DFT results

Q: What does r2SCAN+U+rVV10 give for Fe3(PO4)(OH)6·3H2O (#36)?
A: The density ρ is 2.72 g cm⁻³ and the signed distance to the hull of all other phases (positive above) is 32 meV atom⁻¹.

Task: estimate the DFT-r2SCAN result for LiSrCuO2 (#2).
Answer: density ρ 4.64 g cm⁻³, signed distance to the hull of all other phases (positive above) 90 meV atom⁻¹ and E_coh 4.48 eV atom⁻¹